DFT results

crystal & space group & case & functional & remark & highest stable charge [e] & lowest stable charge [e] \\
\hline
cubic TiSrO$_{3}$ & Pm$\bar{3}$m & Ru interstitial (Ru$_{i}$) & r2SCAN with HSE06 band edges & a lower state may be missing; a further charge may be stable & 4 & 0.00 \\
ZrO2 & P42/nmc & Bi on Zr's site & hybrid DFT (HSE06) & this method missed its lab check & 1 & -1 \\